DFT results

With DFT (PBEsol), we obtain for Sc2In3Al2N7 (R3m) a calculated widest DOS gap near the Fermi level EF of 1.687 eV and a calculated occupied-unoccupied gap of 1.687 eV.